Computed values

Calculations on Ba-doped polar orthorhombic Hf$_{0.5}$Zr$_{0.5}$O$_{2}$ (Pca2₁) with Ba on 3.12% of cation sites and charge-compensating vacancies on 1.56% of O sites (Zr$_{16}$Hf$_{15}$BaO$_{63}$ SQS (one configuration), (111) film, in-plane strain -3% biaxial, single domain, long axis labelled 1, polarization axis labelled 3 with its sense taken from the fluorite parent) with GGA-PBEsol (remark: not checked against measurements) yield a C44 of 85 GPa, a C55 of 91 GPa and a C66 of 122 GPa.
With GGA-PBEsol, we obtain for polar orthorhombic (Pca21) ZrO2 with Y on 6.25% of the cation sites and compensating vacancies on 1.56% of the O sites ((001) film at +2% biaxial strain, one quasi-random Zr30Y2O63 cell, single domain, axis 1 the long one and 3 along the polarization as counted from fluorite) (remark: not checked against measurements) a C44 of 72 GPa, a C55 of 56 GPa and a C66 of 86 GPa.
Calculations on Ba-doped polar orthorhombic ZrO$_{2}$ (Pca2₁) with Ba on 6.25% of cation sites and charge-compensating vacancies on 3.12% of O sites (Zr$_{30}$Ba$_{2}$O$_{62}$ SQS (one configuration), (111) film, in-plane strain -2% biaxial, single domain, long axis labelled 1, polarization axis labelled 3 with its sense taken from the fluorite parent) with r2SCAN+rVV10 (remark: not checked against measurements) yield a C44 of 85 GPa, a C55 of 80 GPa and a C66 of 102 GPa.
Calculations on Pca2_1 Hf$_{0.5}$Zr$_{0.5}$O$_{2}$:Y with 6.25% Y on the cation sublattice and 1.56% compensating plus 3.12% uncompensated V_O on the O sublattice (zero stress, single Hf$_{15}$Zr$_{15}$Y$_{2}$O$_{61}$ SQS, single domain, axis 1 ∥ long axis, axis 3 ∥ P (fluorite reference)) with r2SCAN+rVV10 (remark: not checked against measurements) yield a C44 of 83 GPa, a C55 of 79 GPa and a C66 of 113 GPa.
Calculations on Y-doped polar orthorhombic ZrO$_{2}$ (Pca2₁) with Y on 18.8% of cation sites and charge-compensating vacancies on 4.69% of O sites (zero stress, single Zr$_{26}$Y$_{6}$O$_{61}$ SQS, single domain, axis 1 ∥ long axis, axis 3 ∥ P (fluorite reference)) with HSE (remark: not checked against measurements; the polar phase is strongly distorted; a more distorted form of the stress-free polar phase is lower) yield a C44 of 65 GPa, a C55 of 54 GPa and a C66 of 74 GPa.
Calculations on Sc-doped polar orthorhombic Hf$_{0.5}$Zr$_{0.5}$O$_{2}$ (Pca2₁) with Sc on 6.25% of cation sites and charge-compensating vacancies on 1.56% of O sites (Hf$_{15}$Zr$_{15}$Sc$_{2}$O$_{63}$ SQS (one configuration), (001) film, in-plane strain -3% biaxial, single domain, long axis labelled 1, polarization axis labelled 3 with its sense taken from the fluorite parent) with r2SCAN+rVV10 (remark: not checked against measurements) yield a C44 of 89 GPa, a C55 of 101 GPa and a C66 of 146 GPa.
Calculations on Al- and Ta-codoped o-Hf$_{0.5}$Zr$_{0.5}$O$_{2}$ (Pca2₁), Al at 6.25% and Ta at 6.25% of the cation sublattice (zero stress, single Hf$_{14}$Zr$_{14}$Al$_{2}$Ta$_{2}$O$_{64}$ SQS, single domain, axis 1 ∥ long axis, axis 3 ∥ P (fluorite reference)) with DFT-LDA (remark: not checked against measurements) yield a C44 of 86 GPa, a C55 of 87 GPa and a C66 of 124 GPa.
With HSE, we obtain for Si- and Ti-codoped o-HfO$_{2}$ (Pca2₁), Si at 3.12% and Ti at 3.12% of the cation sublattice (zero stress, single Hf$_{30}$SiTiO$_{64}$ SQS, single domain, axis 1 ∥ long axis, axis 3 ∥ P (fluorite reference)) (remark: not checked against measurements) a C44 of 91 GPa, a C55 of 57 GPa and a C66 of 112 GPa.
With r2SCAN+rVV10, we obtain for Ca-doped polar orthorhombic ZrO$_{2}$ (Pca2₁) with Ca on 3.12% of cation sites and charge-compensating vacancies on 1.56% of O sites (Zr$_{31}$CaO$_{63}$ SQS (one configuration), (001) film, in-plane strain +3% biaxial, single domain, long axis labelled 1, polarization axis labelled 3 with its sense taken from the fluorite parent) (remark: not checked against measurements) a C44 of 72 GPa, a C55 of 42 GPa and a C66 of 77 GPa.
With r2SCAN+rVV10, we obtain for Ca-doped polar orthorhombic HfO$_{2}$ (Pca2₁) with Ca on 3.12% of cation sites and charge-compensating vacancies on 1.56% of O sites (Hf$_{31}$CaO$_{63}$ SQS (one configuration), (001) film, in-plane strain +2% biaxial, single domain, long axis labelled 1, polarization axis labelled 3 with its sense taken from the fluorite parent) (remark: not checked against measurements) a C44 of 87 GPa, a C55 of 70 GPa and a C66 of 107 GPa.
Calculations on Lu-doped polar orthorhombic Hf$_{0.5}$Zr$_{0.5}$O$_{2}$ (Pca2₁) with Lu on 18.8% of cation sites and charge-compensating vacancies on 4.69% of O sites (zero stress, single Hf$_{13}$Zr$_{13}$Lu$_{6}$O$_{61}$ SQS, single domain, axis 1 ∥ long axis, axis 3 ∥ P (fluorite reference)) with DFT-LDA (remark: not checked against measurements; the polar phase is strongly distorted) yield a C44 of 68 GPa, a C55 of 62 GPa and a C66 of 89 GPa.
With r²SCAN, we obtain for polar orthorhombic (Pca21) Hf0.5Zr0.5O2 with Sb on 18.8% of the cation sites and compensating vacancies on 4.69% of the O sites (stress-free, one quasi-random Hf13Zr13Sb6O61 cell, single domain, axis 1 the long one and 3 along the polarization as counted from fluorite) (remark: not checked against measurements) a C44 of 76 GPa, a C55 of 50 GPa and a C66 of 91 GPa.
Calculations on Ba-doped polar orthorhombic HfO$_{2}$ (Pca2₁) with Ba on 3.12% of cation sites and charge-compensating vacancies on 1.56% of O sites (Hf$_{31}$BaO$_{63}$ SQS (one configuration), (111) film, in-plane strain -2% biaxial, single domain, long axis labelled 1, polarization axis labelled 3 with its sense taken from the fluorite parent) with GGA-PBEsol (remark: not checked against measurements) yield a C44 of 91 GPa, a C55 of 94 GPa and a C66 of 128 GPa.
With GGA-PBEsol, we obtain for polar orthorhombic (Pca21) HfO2 with Be on 3.12% of the cation sites and compensating vacancies on 1.56% of the O sites ((111) film at +2% biaxial strain, one quasi-random Hf31BeO63 cell, single domain, axis 1 the long one and 3 along the polarization as counted from fluorite) (remark: not checked against measurements) a C44 of 78 GPa, a C55 of 55 GPa and a C66 of 96 GPa.
Calculations on Y-doped polar orthorhombic Hf$_{0.5}$Zr$_{0.5}$O$_{2}$ (Pca2₁) with Y on 6.25% of cation sites and charge-compensating vacancies on 1.56% of O sites (Hf$_{15}$Zr$_{15}$Y$_{2}$O$_{63}$ SQS (one configuration), (111) film, in-plane strain +3% biaxial, single domain, long axis labelled 1, polarization axis labelled 3 with its sense taken from the fluorite parent) with r²SCAN (remark: not checked against measurements; the polar phase is strongly distorted) yield a C44 of 69 GPa, a C55 of 3 GPa and a C66 of 64 GPa.
Calculations on Y- and Nb-codoped o-ZrO$_{2}$ (Pca2₁), Y at 6.25% and Nb at 6.25% of the cation sublattice (Zr$_{28}$Y$_{2}$Nb$_{2}$O$_{64}$ SQS (one configuration), (001) film, in-plane strain +2% biaxial, single domain, long axis labelled 1, polarization axis labelled 3 with its sense taken from the fluorite parent) with r²SCAN (remark: not checked against measurements) yield a C44 of 75 GPa, a C55 of 45 GPa and a C66 of 84 GPa.
Calculations on Hf$_{0.5}$Zr$_{0.5}$O$_{2}$ (Pca2₁) doped with Sn at 6.25% of the cation sublattice (Hf$_{15}$Zr$_{15}$Sn$_{2}$O$_{64}$ SQS (one configuration), (001) film, in-plane strain +2% biaxial, single domain, long axis labelled 1, polarization axis labelled 3 with its sense taken from the fluorite parent) with GGA-PBEsol (remark: not checked against measurements) yield a C44 of 80 GPa, a C55 of 60 GPa and a C66 of 98 GPa.
With GGA-PBEsol, we obtain for polar orthorhombic (Pca21) HfO2 with Ce on 6.25% of the cation sites, with the dopants filling adjacent cation planes in turn, normal to the polar phase's c axis (stress-free, Hf30Ce2O64 cell, single domain, axis 1 the long one and 3 along the polarization as counted from fluorite) (remark: not checked against measurements) a C44 of 88 GPa, a C55 of 86 GPa and a C66 of 126 GPa.
Calculations on Cr-doped polar orthorhombic ZrO$_{2}$ (Pca2₁) with Cr on 12.5% of cation sites and charge-compensating vacancies on 3.12% of O sites (zero stress, single Zr$_{28}$Cr$_{4}$O$_{62}$ SQS, single domain, axis 1 ∥ long axis, axis 3 ∥ P (fluorite reference)) with DFT-LDA (remark: not checked against measurements) yield a C44 of 71 GPa, a C55 of 69 GPa and a C66 of 97 GPa.
Calculations on HfO$_{2}$ in the polar orthorhombic phase (space group Pca2_1, No. 29) with uncompensated V_O on 1.56% of O sites (monodomain (111) film under +2% biaxial epitaxial strain, Hf$_{32}$O$_{63}$ cell, long axis along 1, polarization (relative to fluorite) along 3) with GGA-PBEsol (remark: not checked against measurements) yield a C44 of 85 GPa, a C55 of 73 GPa and a C66 of 117 GPa.